DFT results

Within RPBE//rev-vdW-DF2, Rh(CH2CHCH2)(CO)2 adsorbed on Si-terminated MnP-type RhSi(011) (axes b < a < c) precovered with 7.6 I per nm² (1.58 nm² cell) (remark: the same calculation in rev-vdW-DF2 missed its lab check on clean surfaces; an adsorbed state may be short-lived) is found to have an adsorption energy (negative values indicate binding) of 0.35 eV. CH3CHNCH3 adsorbed on Al-terminated Ni2Al3(10-11) was studied in rev-vdW-DF2 (remark: this method missed its lab check), where its adsorption energy (negative values indicate binding) equals -2.30 eV and its ΔEf (vs. CH4(g), NH3(g), H2(g)) equals 1.16 eV. Within rev-vdW-DF2, O3 on the bare gold (111) surface (molecular adsorption, coverage 0.86 nm⁻²) (remark: the same calculation in r2SCAN+rVV10 missed its lab check; the real surface's reconstruction is left out) is found to have an E_ads (negative for stable adsorption) of -1.07 eV. Within optB88-vdW//rev-vdW-DF2, Rh(EtCp)(chd) adsorbed on Rh(111) precovered with 7.6 O per nm² (1.57 nm² cell, chd: 1,3-cyclohexadiene) (remark: the same calculation in rev-vdW-DF2 missed its lab check on clean surfaces; the layer rearranges into a lower form than its reference; includes a transfer of charge that depends on the cell, and is probably overstated; the layer has a lower arrangement that the search missed; the search may have missed a lower arrangement of the layer) is found to have an adsorption energy (negative values indicate binding) of -1.52 eV. Within vdW-DF2, EtSH adsorbed on bare ZrN(100) (coverage 0.73 per nm², intact) (remark: the same calculation in r2SCAN+rVV10 missed its lab check) is found to have an E_ads (negative for stable adsorption) of -0.76 eV. Within r2SCAN+rVV10//rev-vdW-DF2, SiH4 adsorbed on Ru/Si-terminated CsCl-type RuSi(110) precovered with 6.2 CO per nm² (0.97 nm² cell) (remark: the same calculation in rev-vdW-DF2 missed its lab check on clean surfaces; it may split as it lands) is found to have an adsorption energy (negative values indicate binding) of -1.19 eV. CH3OH adsorbed on Ru(0001) precovered with 1.3 (Cp) per nm² (1.59 nm² cell) was studied in optB88-vdW//rev-vdW-DF2 (remark: the same calculation in rev-vdW-DF2 missed its lab check on clean surfaces), where its adsorption energy (negative values indicate binding) equals -0.72 eV. hexafluorobutadiene adsorbed on Ge(100)-(2×1), with one OH and one H on each dimer, and every OH on the same side of the row (molecular adsorption, coverage 0.78 nm⁻²) was studied in ωB97M-V//r2SCAN+rVV10 (remark: not checked against measurements; at best metastable, as a reacted form is lower in r2SCAN+rVV10), where its E_ads (negative for stable adsorption) equals -0.43 eV.